Computed values

Sn<sub>2</sub>ZrTiS<sub>4</sub>Se<sub>4</sub> (P-1); PET-OMAD-S (machine-learned potential) (remark: doubtful: it includes the strain energy of another functional's geometry); mixing enthalpy with respect to C2/m SnZrS<sub>2</sub>Se<sub>2</sub> and C2/m SnTiS<sub>2</sub>Se<sub>2</sub>: 4.504 meV/atom